Calculated properties

a-Al$_{2}$O$_{3}$ (7.2 OH/nm²), reaction WF6 → WF5* + F*, 1.11 nm² cell, gas at 10 Pa | transition-state theory on r2SCAN+rVV10 (remark: this method missed its lab check on sticking probabilities; a higher saddle may lie on the way; includes a surface proton's move; one patch of a glass that a learned potential made; other bonds change too; the product can fall back, so it assumes a further step that takes 1 s; the saddle may be that of another motion; the slab has a lower form) | log10 of the net rate per site in s⁻¹ at 150 °C, for this reaction in the absence of competing ones: -2.8 | log10 of the net rate per site in s⁻¹ at 250 °C, for this reaction in the absence of competing ones: -2.0 | log10 of the net rate per site in s⁻¹ at 350 °C, for this reaction in the absence of competing ones: -1.6 | log10 of the net rate per site in s⁻¹ at 450 °C, for this reaction in the absence of competing ones: -2.8
bare W(110), reaction [C2H5O]* + Ru(EtCp)2 → EtCp* + [C2H5O]Ru(EtCp) (Ru(EtCp)2 = bis(ethylcyclopentadienyl)ruthenium) at a full inhibitor layer of ethanol (bound by EtOH → C2H5O* + ½ H2; 6.7 per nm²), less one molecule per cell,, 1.48 nm² cell, gas at 10 Pa | transition-state theory on optB88-vdW//r2SCAN+rVV10 (remark: not checked against measurements; an inhibitor lifts off the surface, over an unknown barrier; from a constrained structure, not a true saddle; includes a rearrangement of the surface; the final products' energy is unknown; the reference layer relaxed to a lower form; the top may be a constrained point on the way into the layer; with estimated vibrations) | log10 of the net rate per site in s⁻¹ at 150 °C, for this reaction in the absence of competing ones: -28.2 | log10 of the net rate per site in s⁻¹ at 250 °C, for this reaction in the absence of competing ones: -23.2 | log10 of the net rate per site in s⁻¹ at 350 °C, for this reaction in the absence of competing ones: -19.7
amorphous Si3N4 with 4.3 NH2 and 4.3 NH per nm², reaction N-H* + Mo(NtBu)2(NMe2)2 → N-Mo(NtBu)(NHtBu)(NMe2)2* (Mo(NtBu)2(NMe2)2 = bis(tert-butylimido)bis(dimethylamido)molybdenum), 2.33 nm² cell, gas at 10 Pa | transition-state theory on r2SCAN+rVV10 (remark: this method missed its lab check on sticking probabilities; a lower path may exist; its edge-sharing tetrahedra may be unusually reactive; one patch of a glass that a learned potential made; the product can fall back, so it assumes a further step that takes 1 s; the slab has a lower form; with estimated vibrations) | log10 of the net rate per site in s⁻¹ at 150 °C, for this reaction in the absence of competing ones: -10.2 | log10 of the net rate per site in s⁻¹ at 250 °C, for this reaction in the absence of competing ones: -11.6 | log10 of the net rate per site in s⁻¹ at 350 °C, for this reaction in the absence of competing ones: -12.7 | log10 of the net rate per site in s⁻¹ at 450 °C, for this reaction in the absence of competing ones: -13.4
amorphous Si2N2O with 1.7 NH2, 3.4 OH and 3.4 NH per nm², reaction N-H* + RuO4 → N-RuO3(OH)*, 1.18 nm² cell, gas at 10 Pa | transition-state theory on HSE06-D3(BJ)//r2SCAN+rVV10 (remark: r2SCAN+rVV10 missed its lab check on sticking probabilities; an electron probably moves on adsorption; its edge-sharing tetrahedra may be unusually reactive; one patch of a glass that a learned potential made; the product can fall back, so it assumes a further step that takes 1 s; the slab has a lower form; with estimated vibrations) | log10 of the net rate per site in s⁻¹ at 150 °C, for this reaction in the absence of competing ones: -18.3 | log10 of the net rate per site in s⁻¹ at 250 °C, for this reaction in the absence of competing ones: -17.4 | log10 of the net rate per site in s⁻¹ at 350 °C, for this reaction in the absence of competing ones: -16.7 | log10 of the net rate per site in s⁻¹ at 450 °C, for this reaction in the absence of competing ones: -16.2
bare (110) face of molybdenum, reaction [C2H5O]* + Mo(NtBu)2(NMe2)2 → NMe2* + [C2H5O]Mo(NtBu)2(NMe2) (Mo(NtBu)2(NMe2)2 = bis(tert-butylimido)bis(dimethylamido)molybdenum) at a full inhibitor layer of ethanol (bound by EtOH → C2H5O* + ½ H2; 5.9 per nm²), 1.54 nm² cell, gas at 10 Pa | transition-state theory on optB88-vdW//r2SCAN+rVV10 (remark: not checked against measurements; from a constrained structure, not a true saddle; the separated products may be too high; with estimated vibrations) | log10 of the net rate per site in s⁻¹ at 150 °C, for this reaction in the absence of competing ones: -16.8 | log10 of the net rate per site in s⁻¹ at 250 °C, for this reaction in the absence of competing ones: -14.8 | log10 of the net rate per site in s⁻¹ at 350 °C, for this reaction in the absence of competing ones: -13.4
a-SiO$_{2}$ surface terminated by 4.1 Si-CH$_{3}$ nm⁻², reaction RuO4 → RuO4 (which only trades O with the surface, and is left with no bond to it), 1.45 nm² cell, gas at 10 Pa | transition-state theory on HSE06-D3(BJ)//r2SCAN+rVV10 (remark: r2SCAN+rVV10 missed its lab check on sticking probabilities; a lower path may exist; a lower, reacted state exists; a product has no bond to the surface, and might desorb; may include the release of crowding strain; one patch of a glass that a learned potential made; other bonds change too; the saddle may be that of another motion; the slab may have a lower form; with estimated vibrations) | log10 of the net rate per site in s⁻¹ at 150 °C, for this reaction in the absence of competing ones: -24.5 | log10 of the net rate per site in s⁻¹ at 250 °C, for this reaction in the absence of competing ones: -19.8 | log10 of the net rate per site in s⁻¹ at 350 °C, for this reaction in the absence of competing ones: -16.5 | log10 of the net rate per site in s⁻¹ at 450 °C, for this reaction in the absence of competing ones: -14.2
a-TiO$_{2}$ (4.1 OH/nm²), reaction O-H* + HfCl4 → O-HfCl3* + HCl at a full inhibitor layer of butanethiol (bound by BuSH + OH* → C4H9S* + H2O; 2.7 per nm²), 1.46 nm² cell, gas at 10 Pa | transition-state theory on ωB97M-V//r2SCAN+rVV10 (remark: not checked against measurements; an unconfirmed saddle; one patch of a glass that a learned potential made; with estimated vibrations) | log10 of the net rate per site in s⁻¹ at 150 °C, for this reaction in the absence of competing ones: -2.8 | log10 of the net rate per site in s⁻¹ at 250 °C, for this reaction in the absence of competing ones: 0.7 | log10 of the net rate per site in s⁻¹ at 350 °C, for this reaction in the absence of competing ones: 3.0
bare (0001) face of ruthenium, reaction Ru(EtCp)2 → C14H17Ru* + H* (by C-H scission; Ru(EtCp)2 = bis(ethylcyclopentadienyl)ruthenium) at a full inhibitor layer of 3-hexyne (bound by hexyne → C6H9* + ½ H2; 3.2 per nm²), 1.57 nm² cell, gas at 10 Pa | transition-state theory on optB88-vdW//r2SCAN+rVV10 (remark: not checked against measurements; an unconfirmed saddle; assumes that the H is carried off; with estimated vibrations) | log10 of the net rate per site in s⁻¹ at 150 °C, for this reaction in the absence of competing ones: -13.1 | log10 of the net rate per site in s⁻¹ at 250 °C, for this reaction in the absence of competing ones: -10.9 | log10 of the net rate per site in s⁻¹ at 350 °C, for this reaction in the absence of competing ones: -9.4
a-HfO$_{2}$ (6.7 OH/nm²), reaction MoO2Cl2 → MoO2Cl* + Cl* at a full inhibitor layer of 3-hexyne (bound by hexyne + H* → C6H11*; 2.5 per nm²), 1.19 nm² cell, gas at 10 Pa | transition-state theory on rev-vdW-DF2//r2SCAN+rVV10 (remark: not checked against measurements; from a constrained structure, not a true saddle; one patch of a glass that a learned potential made; the product can fall back, so it assumes a further step that takes 1 s; the true top may be higher; with estimated vibrations) | log10 of the net rate per site in s⁻¹ at 250 °C, for this reaction in the absence of competing ones: -9.8 | log10 of the net rate per site in s⁻¹ at 400 °C, for this reaction in the absence of competing ones: -10.7 | log10 of the net rate per site in s⁻¹ at 550 °C, for this reaction in the absence of competing ones: -11.2
OH/4H-SiC(0001) (one OH on every first-layer Si), reaction O-H* + SiMe3(NMe2) → O-SiMe3* + HNMe2 (SiMe3(NMe2) = (dimethylamino)trimethylsilane), 0.98 nm² cell, gas at 10 Pa | transition-state theory on rev-vdW-DF2//r2SCAN+rVV10 (remark: this method missed its lab check on sticking probabilities; a higher saddle may lie on the way; on the hexagonally stacked one of this polytype's two terraces) | log10 of the net rate per site in s⁻¹ at 150 °C, for this reaction in the absence of competing ones: -20.0 | log10 of the net rate per site in s⁻¹ at 250 °C, for this reaction in the absence of competing ones: -17.2 | log10 of the net rate per site in s⁻¹ at 350 °C, for this reaction in the absence of competing ones: -15.2 | log10 of the net rate per site in s⁻¹ at 450 °C, for this reaction in the absence of competing ones: -13.8
bare (111) face of copper, reaction Ru(tmm)(CO)3 → Ru(tmm)(CO)2* + CO* (Ru(tmm)(CO)3 = tricarbonyl(trimethylenemethane)ruthenium) at a full inhibitor layer of butylphosphonic acid (bound by BuPO3H2 → PC4H10O3* + ½ H2; 5.4 per nm²), 1.48 nm² cell, gas at 10 Pa | transition-state theory on rev-vdW-DF2//r2SCAN+rVV10 (remark: not checked against measurements; a higher saddle may lie on the way; a product has no bond to the surface, and might desorb; a surface atom is drawn up, over an unknown barrier; an unconfirmed saddle; the inhibitors move aside, over an unknown barrier; the product can fall back, so it assumes a further step that takes 1 s; with estimated vibrations) | log10 of the net rate per site in s⁻¹ at 150 °C, for this reaction in the absence of competing ones: -40.6 | log10 of the net rate per site in s⁻¹ at 250 °C, for this reaction in the absence of competing ones: -35.3 | log10 of the net rate per site in s⁻¹ at 350 °C, for this reaction in the absence of competing ones: -31.8
native oxide of molybdenum, modeled as amorphous MoO$_{3}$ with 4.1 OH per nm², reaction O-H* + Ru(acac)2(CO)2 → O-Ru(acac)(CO)2* + Hacac (Ru(acac)2(CO)2 = bis(acetylacetonato)dicarbonylruthenium), 1.46 nm² cell, gas at 10 Pa | transition-state theory on HSE06-D3(BJ)//r2SCAN+rVV10 (remark: r2SCAN+rVV10 missed its lab check on sticking probabilities; an upper limit; from a constrained structure, not a true saddle; one patch of a glass that a learned potential made; with estimated vibrations) | log10 of the net rate per site in s⁻¹ at 150 °C, for this reaction in the absence of competing ones: -1.4 | log10 of the net rate per site in s⁻¹ at 250 °C, for this reaction in the absence of competing ones: -2.1 | log10 of the net rate per site in s⁻¹ at 350 °C, for this reaction in the absence of competing ones: -2.5 | log10 of the net rate per site in s⁻¹ at 450 °C, for this reaction in the absence of competing ones: -2.8
bare TiN(100) surface, reaction InCp → C5H4In* + H* (by C-H scission, on the surface's metal atoms; InCp = (cyclopentadienyl)indium), 1.16 nm² cell, gas at 10 Pa | transition-state theory on optB88-vdW//r2SCAN+rVV10 (remark: r2SCAN+rVV10 missed its lab check on sticking probabilities; assumes that the H is carried off; its electronic state is in doubt; with estimated vibrations) | log10 of the net rate per site in s⁻¹ at 150 °C, for this reaction in the absence of competing ones: -9.9 | log10 of the net rate per site in s⁻¹ at 250 °C, for this reaction in the absence of competing ones: -7.9 | log10 of the net rate per site in s⁻¹ at 350 °C, for this reaction in the absence of competing ones: -6.6 | log10 of the net rate per site in s⁻¹ at 450 °C, for this reaction in the absence of competing ones: -5.6
AlN(0001), with NH2 on three in four of the top Al atoms and NH3 on the rest, reaction N-H* + HfCp2Cl2 → N-Hf(C5H5)Cl2* + CpH (with that N pulled off the surface, so that the unit has no bond to the surface; HfCp2Cl2 = dichlorobis(cyclopentadienyl)hafnium), 1.00 nm² cell, gas at 10 Pa | transition-state theory on r2SCAN+rVV10 (remark: this method missed its lab check on sticking probabilities; a higher saddle may lie on the way; a lower path may exist; a product has no bond to the surface, and might desorb; the polar slab has an unscreened field; with estimated vibrations) | log10 of the net rate per site in s⁻¹ at 150 °C, for this reaction in the absence of competing ones: -28.4 | log10 of the net rate per site in s⁻¹ at 250 °C, for this reaction in the absence of competing ones: -23.2 | log10 of the net rate per site in s⁻¹ at 350 °C, for this reaction in the absence of competing ones: -19.7 | log10 of the net rate per site in s⁻¹ at 450 °C, for this reaction in the absence of competing ones: -17.1